r2SCAN run on TiSiC2 [No. 186] finished: hole conductivity effective mass (directional harmonic mean) = 0.714 m₀
PBEsol run on In2PbI3Cl3 [P1] (remark: doubtful) finished: hole conductivity effective mass (directional harmonic mean) = 1.524 m₀
r2SCAN run on Au2Al2Se3Te [No. 5] (remark: doubtful) finished: hole conductivity effective mass (directional harmonic mean) = 0.565 m₀
PBEsol run on CsKTeBr4I2 [No. 119] finished: hole conductivity effective mass (directional harmonic mean) = 0.955 m₀, highest zone-center phonon frequency of the computed cell = 190.1 cm-1
PBEsol run on yttrium orthotantalate (YTaO4) [No. 36] (remark: doubtful) finished: hole conductivity effective mass (directional harmonic mean) = 2.112 m₀
r2SCAN+D3(BJ) run on I4BrF3 [Imm2] finished: hole conductivity effective mass (directional harmonic mean) = 1.309 m₀, highest zone-center phonon frequency of the computed cell = 434.0 cm-1, excess enthalpy over a mechanical mixture of Cmcm IBr and Cmcm IF = -12.72 meV per atom
r2SCAN+rVV10 run on PbZnTe2 [No. 156] finished: hole conductivity effective mass (directional harmonic mean) = 0.214 m₀
TPSS run on Mg4Sb2O [No. 139] (remark: doubtful: the gap is so narrow that the bands may be inverted) finished: hole conductivity effective mass (directional harmonic mean) = 0.348 m₀
PBEsol run on RbAlSe2 [No. 140] (remark: doubtful) finished: hole conductivity effective mass (directional harmonic mean) = 0.632 m₀
r2SCAN run on GaAlSb2 [No. 122] finished: hole conductivity effective mass (directional harmonic mean) = 0.139 m₀, highest zone-center phonon frequency of the computed cell = 318.0 cm-1
PBEsol run on Y2SnTe4 [C2/m] finished: hole conductivity effective mass (directional harmonic mean) = 0.452 m₀, G_H = 16.42 GPa, Young's modulus (Voigt–Reuss–Hill average) = 42.16 GPa, Poisson's ratio (Voigt–Reuss–Hill average) = 0.284, longitudinal sound speed in the polycrystalline material = 3.117 km/s
r2SCAN run on Tl3In2P3S3 [No. 25] finished: hole conductivity effective mass (directional harmonic mean) = 0.508 m₀, highest zone-center phonon frequency of the computed cell = 332.0 cm-1, excess enthalpy over a mechanical mixture of Pmm2 In5P3S3 and Pmm2 Tl5P3S3 = 10.30 meV per atom
r2SCAN run on Rb2NaLiS2 [No. 115] finished: hole conductivity effective mass (directional harmonic mean) = 1.302 m₀
LDA run on B2CS [No. 122] finished: hole conductivity effective mass (directional harmonic mean) = 0.337 m₀
r2SCAN+D4 run on InGaSTe2 [No. 9] finished: hole conductivity effective mass (directional harmonic mean) = 0.416 m₀
r2SCAN run on Li2HgBr2I2 [No. 1] (remark: doubtful) finished: hole conductivity effective mass (directional harmonic mean) = 0.998 m₀